compound, space group, case, method, remark, result
a-InGaZnO (In:Ga:Zn = 2:1:2), -, "In atom (bonded to 5 O; 3.82 Å from the defect) at interstitial H (charge -1; as a hydroxyl; nearest metals In at 2.6 Å, In at 2.6 Å, Zn at 2.7 Å, Zn at 2.8 Å and Zn at 3.0 Å)", LAK on r2SCAN geometries, "such values missed their lab check, which had only other elements; a learned potential made the glass; it may ionize in a larger cell; metals trap two of the electrons, and in HSE06 such forms are almost never as stable as charge +1; includes a lasting rearrangement of the glass", quadrupole coupling C_Q of ¹¹⁵In 229 MHz
TaC, Fm-3m, "Si on Ta's site, rich limits set by the pure elements or spontaneous vacancies, ignoring other compounds", DFT (r2SCAN), not checked against measurements, "solution energy (Ta-rich, Si from bulk Si) 2.73 eV; solution energy (C-rich, Si from bulk Si) 2.10 eV"
amorphous Al2SiO5, -, "reaction Si-O + NH3 → Si-NH2 + H-O of one molecule with one Si-O bond, at one 1.57 Å bond picked as typical, with the attacked Si bonded to 4 O, and the leaving O to 1 Si and 1 Al at an angle of 162° to the bond", rev-vdW-DF2 on r2SCAN+rVV10 geometries, the same calculation in r2SCAN+rVV10 missed its lab check on reaction energies; a learned potential made the glass; other bonds change too; the search is unsure in glasses with a metal; the attacked bond doesn't fully break, "reaction energy (from the free gas and the empty glass, negative if favourable) 1.00 eV"
otherwise H-passivated 4H-SiC(000-1) surface with bilayer-high steps, -, "reaction Si2H6(g) → SiH3* + SiH3* (dissociative adsorption; SiH3 goes to the C atom and SiH3 to the Si atom) at an atom of a step's edge and a top atom bonded to it (bare Si and bare C), 2.62 nm² cell", HSE06-D3(BJ)//r2SCAN+rVV10, r2SCAN+rVV10 missed its lab check on barriers; other bonds change too; the product isn't quite the equation's, reverse barrier 1.02 eV
Ni2Al3, P-3m1, "Ti on Al's site, the 1a Al site", RPBE, not checked against measurements, "formation energy relative to that of Ti's most stable site (extreme Ni-rich limit, where a native defect costs no energy) 0.23 eV; formation energy relative to that of Ti's most stable site (extreme Al-rich limit, where a native defect costs no energy) 0.83 eV; formation energy relative to that of Ti's most stable site (chemical potentials midway between their two extremes) 0.53 eV"
gaseous triethylantimony (SbEt3), -, "Sb atom (bonded to 3 C), isolated molecule", PBEsol ΔSCF on r2SCAN+rVV10 geometries, "its lab check passed, but lacked some of these elements; its calibration, in a metal, may not carry over", "core-level Sb 3d5/2 binding energy (from the vacuum level, calibrated to one measured line) 533.99 eV"
one Ag atom on free-standing monolayer 1H-WSe2 with a vacancy of one W and three of its Se neighbours (cut from the upper face), -, -, RPBE on r2SCAN+rVV10 geometries, the same calculation in r2SCAN+rVV10 missed its lab check, "binding energy (at its deepest site, against the free atom, positive if bound) 1.60 eV; energy relative to the free atom (at the transition state for passing through) -1.34 eV; energy relative to an adatom on the pristine sheet (at its deepest site) -1.53 eV; energy relative to an adatom on the pristine sheet (at the transition state for passing through) -1.27 eV"
the reaction O3* → O2* + O* on Rh(111) precovered with 6.0 O per nm², -, 1.01 nm² cell, harmonic transition-state theory on optB88-vdW//rev-vdW-DF2, the same calculation in rev-vdW-DF2 missed its lab check on clean surfaces' barriers; an adsorbed state may be short-lived; it may split as it lands, log10 of the forward rate constant in s⁻¹ (200 °C) 12.8; log10 of the forward rate constant in s⁻¹ (300 °C) 12.8; log10 of the forward rate constant in s⁻¹ (400 °C) 12.8
interstitial N at the metastable form of the coincidence interface of RuAl(110) with O-terminated α-quartz SiO2(0001), -, "most stable site, one solute atom per 1.26 nm², matched at 10:6 surface cells, rotated by 0°, SiO2 strained by 1.1% and -1%", DFT (r2SCAN), "an idealized interface, with no sites tried inside the SiO2; the partner has distorted; the clean interface may be only metastable; may not be fully relaxed; the host has moments that may be an artifact; the interface was relaxed in a higher electronic state", shortest N-Al distance from the solute 1.85 Å; shortest N-Ru distance from the solute 1.90 Å; Bader charge of the N solute -1.35 e; Voronoi volume of the N solute 12.2 Å³
gaseous SnH2(NMe2), -, name: (dimethylamido)dihydridotin, ωB97M-V//ωB97X-D3(BJ), spin-contaminated, change in the cation's energy on relaxing from the neutral's geometry -0.78 eV
adsorbed Al(CH3CH(CH2)CH3)Cl2 on the mixed Al–Ni-terminated (110) facet of NiAl, -, -, rev-vdW-DF2, -, shortest bond from adsorbate Al to surface Ni 2.37 Å; shortest bond from adsorbate Al to surface Al 3.09 Å; shortest bond from adsorbate Cl to surface Al 2.46 Å; Al-C bond length within the adsorbate 1.98 Å; C-C bond length within the adsorbate 1.53 Å; longest Al-Cl bond length within the adsorbate 2.31 Å
"polar orthorhombic (Pca2_1) ZrO2, Al on 6.25% of cation sites, Sc on 6.25% of cation sites, compensating O vacancies on 3.12% of O sites", -, "stress-free, one quasi-random Zr28Al2Sc2O62 cell", HSE06 on r2SCAN+rVV10 geometries, not checked against measurements; a more distorted form of the stress-free polar phase is lower, calculated band gap (counting any defect levels) 5.21 eV
gaseous GeH2F2, -, name: difluorogermane, ωB97M-V//ωB97X-D3(BJ), -, Ge 4p share of the extra electron's orbital in the relaxed anion 53 %; F 2p share of the extra electron's orbital in the relaxed anion 20 %; Ge 4s share of the extra electron's orbital in the relaxed anion 19 %; H 1s share of the extra electron's orbital in the relaxed anion 5 %; root-mean-square radius of the extra electron's orbital in the relaxed anion 1.7 Å
amorphous In-Ga-Zn oxide (In:Ga:Zn = 1:1:2), -, "Zn atom (bonded to 4 O; 3.53 Å from the defect) at an O vacancy holding one H (charge +1; as H on metal; the missing O was bonded to 1 In, 1 Ga and 2 Zn; nearest metals Zn at 2.0 Å, Zn at 2.0 Å, In at 2.2 Å, Ga at 2.5 Å and Zn at 3.4 Å)", DFT (r2SCAN), "not checked against measurements; a learned potential made the glass; without the cell's charged background, about 0.2 eV higher per unit of positive charge; with the core hole its sign may differ", initial-state Zn 1s binding-energy shift (relative to its element's mean in the defect-free film) -0.30 eV; initial-state Zn 1s binding-energy shift (relative to the same atom without the defect) 0.03 eV
reaction Al(CH3)* → Al* + CH3* on Al/Sc-terminated Al3Sc(111) precovered with 9.5 C per nm², -, 1.16 nm² cell, r2SCAN+rVV10//rev-vdW-DF2, "the same calculation in rev-vdW-DF2 missed its lab check on clean surfaces' barriers; the surface itself rearranges; the layer rearranges into a lower form than its reference; an adsorbed state may be short-lived; the layer has a lower arrangement that the search missed; the barrier may be far too high, as the path may not begin at the reactant's lowest pose; may include a further rebuilding of the surface; the products may have a lower form, or attract; the top lies below the separated reactants or products", reverse activation barrier from the separately adsorbed products -0.32 eV
amorphous In-Ga mixed oxide with a molar In-to-Ga ratio of 1:2, -, "O atom (bonded to 2 In and 1 Ga; 3.98 Å from the defect) at interstitial H (charge +1; as a hydroxyl; nearest metals Ga at 2.4 Å, In at 2.5 Å, Ga at 2.6 Å, In at 2.7 Å and Ga at 2.8 Å)", HSE06 on r2SCAN geometries, such values missed their lab check; a learned potential made the glass, quadrupole coupling C_Q of ¹⁷O 5.60 MHz
"Cu2O(100) with bridging OH at an areal density of 5.6/nm², standing in for copper's native oxide", -, "reaction CoCp(CO)2 → C7H4CoO2* + H* (by C-H scission; CoCp(CO)2 = dicarbonyl(cyclopentadienyl)cobalt), 1.43 nm² cell", optB88-vdW//r2SCAN+rVV10, r2SCAN+rVV10 missed its lab check on barriers, activation barrier (from the adsorbed state) 1.38 eV; transition-state energy (relative to the separated reactants) 0.55 eV
Ga–N bond-breaking reaction of the GaN model cluster Ga(OH)2(H2O)-NHGa(OH)2(H2O) with AcOH in water, -, "3 further explicit waters, etchant at 1 mol/L, a path on which the metal first binds the new group", r2SCAN-D4/SMD//B3LYP-D4, "this method missed its lab check; includes the metal's uptake of water; the metal may hold too few waters; forms with a further bridge, which can be much lower, were left out", "Gibbs energy of the reactant complex relative to the separated reactants (25 °C) -15.8 kJ/mol; Gibbs energy of the first transition state relative to the separated reactants (Ga-O forms and H transfer, 25 °C) -0.5 kJ/mol; Gibbs energy of the intermediate relative to the separated reactants (with the bond whole and a new group other than water on the metal, 25 °C) -20.4 kJ/mol; Gibbs energy of the second transition state relative to the separated reactants (Ga-N breaks, 25 °C) 23.6 kJ/mol; Gibbs energy of the product complex relative to the separated reactants (25 °C) -40.2 kJ/mol"
O solutes at the symmetric Σ11 (113)[1-10] tilt boundary in fcc Ir, -, "substituting for Ir, 8.16 solute atoms per nm²", r2SCAN + Landauer transport, this method missed its lab check on pure metals' clean boundaries; the solute changed the boundary's structure; may not be converged, specific resistance added to the clean boundary's 0.561 fΩ m²; specific resistance 0.848 fΩ m²; mean electron reflection probability 63.3 %; Landauer conductance per area 0.7466 ×10¹⁵ S/m²
orthorhombic silicon carbodiimide nitride, Aea2, point defect P_C, r2SCAN with HSE06 band edges + a polaron self-interaction correction, such peaks were too low in GaN; this method missed its lab check on levels, emission peak if radiative (electron capture at charge 0) 2.05 eV
wz-Al0.75Sc0.25N with a cation-site Ga concentration of 33.3%, -, "stress-free, one quasi-random Al20Ga16Sc12N48 cell", r2SCAN+rVV10, -, longitudinal sound speed along c at open circuit 8.32 km/s
tetragonal ScNi2Si2, I4/mmm, "(001) top surface, current along [100], single crystal with fully diffuse surfaces", r2SCAN + a Boltzmann size-effect model, not checked against measurements; its bulk resistivity comes from a calculation that missed its lab check, square-wire resistivity at 295 K (5 nm wide) 47.6 μΩ cm; square-wire resistivity at 295 K (10 nm wide) 33.7 μΩ cm; square-wire resistivity at 295 K (20 nm wide) 26.9 μΩ cm
non-crystalline HfO2 with 6.7 surface OH groups per square nanometer, -, "reaction O-H* + HfCp2Cl2 → O-Hf(C5H5)Cl2* + CpH (HfCp2Cl2 = dichlorobis(cyclopentadienyl)hafnium), 1.19 nm² cell", r2SCAN+rVV10, one patch of a glass that a learned potential made, length of the new Hf-O bond in the product 1.88 Å
bare W(110) surface, -, "ordered monolayer of the thiol C2H6S (R-SH → RS* + ½ H2, R = ethyl), 4.04 molecules per nm², 2 per cell", r2SCAN+rVV10 on rev-vdW-DF2 geometries, not checked against measurements, "reaction energy per molecule (from the uncoated surface and the gas, negative if favourable) -2.70 eV; work function of the uncoated surface 5.02 eV"